Within r2SCAN, Ge2BiSb3Te8 (Cm) (+3% uniaxial strain along [010], other dimensions held) (remark: doubtful: the cells may differ in a second way, such as a distortion that only some of them made, so their differences needn't come from the stated change) is found to have a longitudinal stress in uniaxial tension (+) or compression (−) of 2.012 GPa.
Within PBE, W2MoO9 (Cmmm, No. 65) (+2% uniaxial deformation along [100], cell otherwise fixed) is found to have a longitudinal stress in uniaxial tension (+) or compression (−) of 6.966 GPa.
α-germanium(IV) nitride (-2.25% uniaxial deformation along [1-100], cell otherwise fixed) was studied in PBEsol, where its longitudinal stress in uniaxial tension (+) or compression (−) equals -6.851 GPa.
NaZnP (P4/nmm) (+3% uniaxial strain along [001], other dimensions held) was studied in PBE, where its longitudinal stress in uniaxial tension (+) or compression (−) equals 1.869 GPa.
Within r2SCAN, PtPdSi (F-43m, No. 216) (uniaxially strained by +3% along [001]) is found to have a longitudinal stress in uniaxial tension (+) or compression (−) of -0.631 GPa.
Within PBE, Pb2ZrSnO6 (R3m, No. 160) (-2.25% uniaxial deformation along [0001], cell otherwise fixed) is found to have a longitudinal stress in uniaxial tension (+) or compression (−) of -4.397 GPa.
CoAgCu2 (Pmm2, No. 25) (+1.6% uniaxial deformation along [001], cell otherwise fixed) was studied in PBEsol (remark: doubtful), where its longitudinal stress in uniaxial tension (+) or compression (−) equals 3.165 GPa.
Within PBE, rhombohedral ScCuO2 (+2.4% uniaxial deformation along [0001], cell otherwise fixed) (remark: doubtful) is found to have a longitudinal stress in uniaxial tension (+) or compression (−) of 8.412 GPa.
Within PBE, ordered W0.5Mo0.5O3 (Pmm2, No. 25) (+3% uniaxial deformation along [100], cell otherwise fixed) is found to have a longitudinal stress in uniaxial tension (+) or compression (−) of 12.19 GPa.
ordered PbS0.125Se0.875 (Amm2, No. 38) (uniaxially strained by +1% along [100]) was studied in rev-vdW-DF2, where its longitudinal stress in uniaxial tension (+) or compression (−) equals 1.208 GPa.
CoCu (P-6m2, No. 187) (+1.6% uniaxial deformation along [11-20], cell otherwise fixed) was studied in PBEsol (remark: doubtful), where its longitudinal stress in uniaxial tension (+) or compression (−) equals 4.849 GPa.
Within PBEsol, In5GaSb6 (Pm, No. 6) (uniaxially strained by -1.2% along [010]) is found to have a longitudinal stress in uniaxial tension (+) or compression (−) of -0.511 GPa.
β-tin(IV) nitride (-4.5% uniaxial deformation along [0001], cell otherwise fixed) was studied in PBEsol, where its longitudinal stress in uniaxial tension (+) or compression (−) equals -13.00 GPa.
LaCu2Si2 (I4/mmm, No. 139) (+4.5% uniaxial deformation along [110], cell otherwise fixed) was studied in PBEsol (remark: doubtful), where its longitudinal stress in uniaxial tension (+) or compression (−) equals 7.297 GPa.
ordered Ge2.5Si0.5N4 (R-3m, No. 166) (uniaxially strained by -3.6% along [1-100]) was studied in PBEsol, where its longitudinal stress in uniaxial tension (+) or compression (−) equals -17.20 GPa.
Co2PtPd (Cmmm, No. 65) (uniaxially strained by +1% along [001]) was studied in PET-OMat-S (machine-learned potential), where its longitudinal stress in uniaxial tension (+) or compression (−) equals 2.556 GPa.